Simulation summary

crystal; symmetry; system; theory; remark; result
Mo1 P1; P6̄m2; isolated 0.84 nm thick (101̄0) slab, 6 atomic layers, unlike faces with the top one P-terminated, 300 K, current along [1-210]; r²SCAN; not checked against measurements; "ballistic conductance normalised to width 7.69 G₀/nm; Sharvin conductance per unit cross section GSh/A 0.708 ×10¹⁵ S/m²; bulk-normalized ballistic conductance per area 1.18; electrical conductivity normalized to the bulk value for the same constant relaxation time 0.665"
SiF(CH₃)₂(a) → SiFCH₃(a) + CH₃(a) on the molybdenum (110) surface; -; -; harmonic transition-state theory on rev-vdW-DF2; this method missed its lab check on barriers; "200 °C forward rate constant, log10(k/s⁻¹) 8.0; 300 °C forward rate constant, log10(k/s⁻¹) 8.9; 400 °C forward rate constant, log10(k/s⁻¹) 9.5; log10(k_rev/s⁻¹) at 300 °C, per site at unit coverages 5.9"